First-principles data

With r2SCAN, we obtain for ruthenium aluminide (RuAl) (space group Pm-3m, no. 221) (compressed along the [111] axis, cell otherwise free to relax) (remark: past the first instability in r2SCAN) a transverse strain (perpendicular to the load and to [1-10], at 24% compressive strain) of 7.5 %, a transverse strain (perpendicular to the load and to [1-10], at 26% compressive strain) of 8.3 %, a transverse strain (perpendicular to the load and to [1-10], at 28% compressive strain) of 9.1 % and a transverse strain (perpendicular to the load and to [1-10], at 30% compressive strain) of 9.9 %.